Computed values

Compound; Case; Method; Remark; Result
Al2O3 on (110)-oriented In0.5Ga0.5As; "O atom (bonded to 3 Al at 1.76 to 1.86 Å; 3.3 Å from the defect's centre; 1.7 Å into the amorphous Al2O3 from the interface) at a Ga dangling bond (backed by three As) with added F (charge 0; 0.6 Å into the In0.5Ga0.5As from the interface) in a stack"; PBEsol ΔSCF on HSE06 geometries; "atoms' shifts narrowly missed their lab check; one small model of the interface; the alloy is an ordered stand-in"; "O 1s CLS vs. mean BE inside defect-free a-Al2O3 -0.72 eV; initial-state O 1s CLS vs. the mean line of the defect-free a-Al2O3 interior -0.35 eV; final-state shift ΔEFS(O 1s) vs. the mean line inside a-Al2O3 without the defect -0.37 eV"
bare hexagonal La2O3(0001); "O atom (bonded to C, and to La of the surface; accepting an H bond from O) of intact adsorbed hexafluoroacetylacetone (enol), coverage 0.83 per nm²"; r²SCAN ΔSCF on r²SCAN+rVV10 geometries; "not checked against measurements; a little less sure, as it converged slowly"; "O 1s binding energy shift with respect to O bonded to C in Hhfac vapor -2.98 eV; final-state relaxation contribution to the O 1s core-level shift, referenced to O bonded to C in the free Hhfac molecule -1.20 eV"
Al2O3 on a 4H-SiC(0001) substrate; "O atom (bonded to 4 Al at 1.86 to 2.18 Å; 4.3 Å from the defect's centre; 3.1 Å into the amorphous Al2O3 from the interface at the Si face (0001) of 4H-SiC) at an O vacancy (charge 0; 5.3 Å into the amorphous Al2O3 from the interface at the C face (000-1) of 4H-SiC) in a stack"; r²SCAN ΔSCF on HSE06 geometries; "atoms' shifts narrowly missed their lab check; one small model of the interface"; O 1s core-level shift relative to the same atom in the defect-free structure 0.96 eV
amorphous In-Ga oxide (In:Ga = 1:1); "O atom (neighbours Ga at 1.86 Å (which has 4 O), In at 2.19 Å (5 O), In at 2.21 Å (6 O), In at 2.45 Å (6 O); 2.72 Å from the defect) at interstitial H (charge -1; as H on metal; nearest metals In at 1.8 Å, In at 2.1 Å, In at 3.1 Å, Ga at 3.3 Å and Ga at 3.3 Å)"; r²SCAN ΔSCF; "not checked against measurements; a learned potential made the glass; usually not the lowest form at this charge; includes a lasting rearrangement of the glass; without the cell's charged background, about 0.2 eV higher per unit of positive charge"; O 1s chemical shift in binding energy, referenced to the average of all O sites in the defect-free film -0.04 eV